DFT results

a monoclinic HfZr2O(33-1) slab (C2/c) was studied in LDA, where its electron work function equals 3.4 eV. a stillwellite-type BaBAsO5(10-10) slab was studied in r²SCAN, where its valence band maximum below the vacuum level equals 7.0 eV. Within r²SCAN, monoclinic Sr3Fe2TeO9 (C2/m) is found to have a maximum local moment m_max of 3.70 μ_B, a net magnetization of 0.00 T and a ferromagnetic stabilization energy relative to the lowest competing magnetic order of -317 meV per magnetic atom. Within r2SCAN+rVV10, hexagonal RbZnAs (P-6m2) is found to have a bulk modulus of 37 GPa. Within r2SCAN+U, a rhombohedral TlFe(BO3)2(10-14) slab (R-3) is found to have a H2O adsorption energy (ΔE_ads) at a cationic metal or metalloid center of -1.07 eV, a NH3 adsorption energy (ΔE_ads) at a cationic metal or metalloid center of -1.28 eV and a ΔΔE_ads(H2O − NH3) at a metal/metalloid ion site of 0.21 eV. a tetragonal LiSr4Si4N8F(310) slab (P4nc) was studied in r²SCAN, where its surface energy σ equals 1.6 J m⁻². Within r2SCANh, tetragonal CaMg7Zn8Si16As32 (I-4) is found to have a calculated bandgap energy of 1.9 eV. monoclinic Zn3Ta2O8 (C2/c) was studied in HSE, where its net magnetic moment μ equals 0.0 μB/atom. a cubic Hf3Ru4In(110) slab (Im-3m) was studied in the study of adsorption in HSE06+D4 (starting from r2SCAN's structures), where its HSE06-D4 adsorption energy of CO equals -2.929 eV. Within r²SCAN, the (13-3) surface of Li2PbO3 (C2/c) is found to have a surface energy σ of 0.7 J m⁻². Within r²SCAN, the (100) surface of HfSi2O6 (C2/c) is found to have a surface energy σ of 1.1 J m⁻². hexagonal Mo5Ge3C (P63/mcm) was studied in r²SCAN, where its calculated bandgap energy equals 0.0 eV.